Calculated properties

| crystal | space group | system | theory | work function [eV] |
|---|---|---|---|---|
| FePdNi4 | C2/m | (110) facet, 12.8 Å thin film | hybrid DFT (HSE06) | 4.37 |